Calculated properties

Calculations on a single Cl adatom on the Mg(0001) surface with r2SCAN+rVV10 yield an adatom–Mg bond length (shortest) at the most stable site of 2.53 Å, a height above the topmost atom of the clean surface at the most stable adsorption site of 1.60 Å, a magnitude of the adatom's Hirshfeld magnetic moment (spin only) at the lowest-energy site of 0.00 Bohr magnetons and an energy cost of moving from the fcc to the hcp hollow of -0.062 eV.